Simulation summary

| compound | symmetry | system | theory | work function φ [eV] |
|---|---|---|---|---|
| Co2B (dicobalt boride) | Pnma, no. 62 | (100) slab, outermost layer Co, subsurface Co | r²SCAN | 4.49 |
| Co4Ni3 | Immm | (001) surface, ending in half a plane of Co over Ni, Co and Co | r²SCAN | 4.55 |
| (101) Zr2NbZn surface | P4/mmm, no. 123 | outermost layer Nb, subsurface Zr | r²SCAN | 3.51 |
| (01-12) Y2Co7 surface | R-3m, no. 166 | outermost layer Co, subsurface 2 Co and Co | r²SCAN | 3.98 |
| (010) ScNiPtCu surface | Pmmm, no. 47 | outermost layer NiCu, subsurface ScPt | r²SCAN | 4.28 |
| (100) YFe4P12 surface | Im-3, no. 204 | outermost layer YP4, subsurface 4 P | r²SCAN | 4.54 |
| (021) Ca2InN surface | Cmcm, no. 63 | outermost layer half a layer of Ca, subsurface N | r²SCAN | 2.59 |
| (011) CaLaPtCu surface | Amm2, no. 38 | outermost layer La, subsurface Cu | r²SCAN | 2.40 |
| (110) Pd2ZrIn surface | Fm-3m, no. 225 | outermost layer Pd2ZrIn, subsurface Pd2ZrIn | r²SCAN | 4.03 |
| (100) Yb2GeSe4 surface | P21/m, no. 11 | outermost layer Ge (out of YbGe), subsurface 2 Se, Yb (out of YbGe) and Yb | r2SCAN+rVV10 | 4.95 |
| (001) ThFe2Al10 surface | Cmcm, no. 63 | outermost layer Al, subsurface Al and Fe2Al2 | r²SCAN | 4.22 |
| (001) Sr3Cd8Ge4 surface | I4/mmm, no. 139 | outermost layer Cd, subsurface 2 Cd | r²SCAN | 3.50 |
| (112) SrAg2GeSi surface | I4mm, no. 107 | outermost layer Si, subsurface SrAg2 | r²SCAN | 3.95 |
| (0001) Ti2InN MAX phase surface | - | outermost layer In, subsurface Ti | r²SCAN | 3.90 |
| SrRh2B2N | I4/mmm | (101) surface, ending in half a plane of Sr over Rh | r²SCAN | 2.65 |
| (110) PrRe4Si2 surface | Cmmm, no. 65 | outermost layer half a layer of Pr, subsurface Re | r²SCAN | 3.77 |